[DFT-PBEsol] Ag2PbSe2O8 (R-3m): energy of formation = -0.64 eV/atom
[hybrid DFT (HSE06)] GePb2C2Sn (I-4m2) (remark: doubtful: the cell is unstable against strain in DFT): elastic constant C11 = 125.3 GPa, elastic constant C12 = 27.07 GPa, elastic constant C13 = 56.61 GPa, elastic constant C33 = 81.80 GPa, elastic constant C44 = -85.08 GPa
[LDA+SOC] Re4TiSc (F-43m): density of states within about 0.2 eV of the Fermi level = 0.873 states/eV per atom
[DFT (r2SCAN)] Tl2PBi (I-42d): volume = 33.7 Å³/atom
[rVV10] Mo2W2S7Se (P3m1): lowest optical phonon at the zone centre (negative if imaginary) = 16.70 cm⁻¹
[hybrid DFT (HSE06)] HfMnGa (I4mm): lowest optical phonon at the zone centre (negative if imaginary) = 155.9 cm⁻¹
[DFT-PBEsol] HfCo2Si2 (I4/mmm), under an applied pressure of 2 GPa: elastic constant C33 = 369.9 GPa, elastic constant C44 = 124.5 GPa, Poisson's ratio (Hill average) = 0.269, longitudinal speed of sound in a polycrystal = 6.394 km/s, transverse speed of sound in a polycrystal = 3.595 km/s, elastic Debye temperature = 508.6 K
[r2SCAN+D4] SrH2SeS (P3m1): computed band gap = 3.59 eV